DFT results

Crystal; Symmetry; System; Method; Result
monoclinic Mo₄SeTe₇; Pm; (001) biaxial strain, ε = -1.6%; rev-vdW-DF2; "lattice parameter along the a axis 5.971 Å; b-axis lattice constant 3.448 Å; c 14.10 Å; theoretical density 7.756 g cm⁻³; average distance from each atom to its closest neighbor 2.675 Å; shortest bond length from Se to its first coordination sphere 2.545 Å"
PbCdTe2; P3m1; at 2 GPa; PET-OMAD-S+D3(BJ) (machine-learned potential); cell volume per atom 36 Å³/atom